DFT results

When NiAs-type scandium monotelluride in P6$_3$/mmc (uniaxially strained by -1% along [1$\bar{1}$00]) is calculated with DFT-HSE06, the lowest optical-branch frequency at the BZ center (negative for an imaginary mode) is 121.9 cm^-1. We ran DFT-HSE06 on Ge2S2SeTe in P3m1 (on the lattice of Sn2S2SeTe) and found that its calculated band gap E$_g$ is 0.0 eV.